Calculated properties

With rev-vdW-DF2//r2SCAN+rVV10, we obtain for the reaction O-Hf(NEtMe)3* + H2O → O-Hf(NEtMe)2(OH)* + HNEtMe (co-reactant's ligand exchange; following O-H* + Hf(NEtMe)4 → O-Hf(NEtMe)3* + HNEtMe; the grafted Hf is bonded to one O and one OH of the surface) on alpha-cristobalite SiO₂ (101) surface, single silanol coverage 4.9 /nm² (surface cell area 1.63 nm²) (remark: not checked against measurements) an E_ads of the unreacted molecule (negative = bound) of -0.65 eV and an E(separated products) − E(separated reactants) of -0.60 eV.

Calculations on an O atom (bonded to 1 In, 1 Ga and 2 Zn; 3.35 Å from the defect) at an O vacancy (charge +2; the missing O was bonded to 1 In and 2 Ga; nearest metals In at 2.1 Å, Ga at 2.6 Å, Ga at 2.7 Å, Ga at 2.8 Å and Zn at 3.0 Å) in non-crystalline InGaZnO₄ with DFT (r2SCAN) (remark: such values missed their lab check; a learned potential made the glass; includes a lasting rearrangement of the glass) yield a ¹⁷O quadrupole coupling C_Q (eQV_zz/h) of -3.04 MHz and a quadrupole asymmetry parameter η of 0.20.

Calculations on a substrate-free HfO₂ film with a thickness of 8 cation layers, cut parallel to the (101) plane of the polar Pca21 crystal (polar axis along c, under -3% biaxial strain, 1 OH⁻ adsorbed on the positive surface and 1 H⁺ on the negative surface per 34 Å² cell) with r2SCAN+rVV10 (remark: not checked against measurements; rough, as the bare film leaves this phase) yield a ΔE_rxn per pair of charges added to the faces (clean-slab reference, H₂O consumed, exothermic if negative) of -3.214 eV.

Calculations on the reaction Ru(dmbd)(CO)3 → C9H9O3Ru* + H* (dissociative adsorption; dmbd = 2,3-dimethylbutadiene) on Ru(0001) with a 0.25 ML p(2×2) O overlayer in hcp hollow sites (surface cell area 1.01 nm²) with r2SCAN+rVV10 (remark: not checked against measurements) yield an E_ads of the unreacted molecule (negative = bound) of -3.73 eV and a reaction energy with the separated reactants as the zero of energy, to the product of -2.13 eV.

With transition-state theory on optB88-vdW//r2SCAN+rVV10, we obtain for the reaction Mo(PhEt)2 → Mo(PhEt)* + PhEt* (Mo(PhEt)2 = bis(ethylbenzene)molybdenum) at a full inhibitor layer of pyridine (bound by pyridine → C5H4N* + ½ H2; 4.6 per nm²), less one molecule per cell, on bare Mo(110) slab (surface cell area 1.54 nm², p = 10 Pa) (remark: not checked against measurements; a structure isn't fully relaxed; from a constrained structure, not a true saddle; the final products' energy is unknown; with estimated vibrations) a log10 of the net rate per site in s⁻¹ at 150 °C, ignoring competing reactions of -55.2, a log10 of the net rate per site in s⁻¹ at 250 °C, ignoring competing reactions of -44.9 and a log10 of the net rate per site in s⁻¹ at 350 °C, ignoring competing reactions of -37.8.

Calculations on the reaction PH3(g) → PH2* + H* (dissociative adsorption) at the two atoms of the upper terrace's last dimer (bare Si and bare Si) on 2×1-reconstructed Si(001) with rebonded SB steps, otherwise H-terminated (surface cell area 4.73 nm²) with rev-vdW-DF2//r2SCAN+rVV10 (remark: r2SCAN+rVV10 missed its lab check on barriers) yield an activation energy with respect to the adsorbed reactant of 0.53 eV, an energy of the transition state above the separated reactants of -0.31 eV and a ΔE‡_rev of 1.85 eV.